Computed values

Q: What does r²SCAN+rVV10 give for Tl3BaInTe3 (Fmm2)?
A: The mean atomic volume is 35.0 Å3/atom.

Q: What does r²SCAN give for CsPdMoF₆ (Imma)?
A: The mean atomic volume is 17.9 Å3/atom.